## oxygen interstitial (O_i) in amorphous InGaZnO4, at a site where it rests at charge 0 as a peroxide ion, with O bonded to Zn at 2.05 Å, Ga at 2.07 Å, and O bonded to Ga at 1.95 Å, Zn at 2.10 Å, In at 2.28 Å
HISS results
remark: a learned potential made the glass; not checked against measurements, and a related check on crystals missed; a single hole may be bound too weakly; one site in one model
effective correlation energy U: 0.03 eV

## bare Ru(0001) surface, bis(ethylcyclopentadienyl)ruthenium adsorbed on a full inhibitor layer of thiophene (bound by thiophene → C4H4S*; 2.5 per nm²), 1.57 nm² surface unit cell
transition-state theory on optB88-vdW//r2SCAN+rVV10 results
remark: not checked against measurements; with estimated vibrations
Arrhenius activation energy of molecular desorption (250 °C): 1.03 eV
log10 of the rate constant of molecular desorption in s⁻¹ (150 °C): 6.0
log10 of the rate constant of molecular desorption in s⁻¹ (250 °C): 8.4
log10 of the rate constant of molecular desorption in s⁻¹ (350 °C): 9.9

## dehydrated a-SiO2 (strained, exposed Si sites, 1.4 free OH nm⁻²), C atom (in C5H13AlO; bonded to 3 H and C; one of 2 alike) of reacted AlMe2(OiPr) (inserted into a surface Si-O bond), surface coverage 0.69 nm⁻²
HSE06 ΔSCF on r2SCAN+rVV10 geometries results
remark: not checked against measurements; one small patch, and a learned potential made the glass; the surface is metastable, as it has a lower form; other products may be lower
core-level C 1s binding-energy shift (relative to C bonded to 3 H and C in gaseous AlMe2(OiPr)): 0.91 eV

## 0.25 ML O(fcc)/Ir(111)-(2×2), surface Ir atom (bonded to 9 Ir, and to C of the adsorbate; 1.1 Å below the adsorbate-free surface's top heavy atom) beside the adsorbed product of the step RuCp2 → C10H9Ru* + H* (RuCp2 dissociates at a C-H bond of a ring), surface coverage 0.98 nm⁻²
r2SCAN ΔSCF on r2SCAN+rVV10 geometries results
remark: its lab check passed, but had no case like this; the product may have lower forms
core-level Ir 4f7/2 binding energy (from the Fermi level, calibrated to one measured line): 60.47 eV
core-level Ir 4f7/2 binding-energy shift (relative to the substrate's own line): -0.34 eV
initial-state part of the Ir 4f7/2 shift (relative to the substrate's own line): -0.48 eV
final-state (screening) part of the Ir 4f7/2 shift (relative to the substrate's own line): 0.14 eV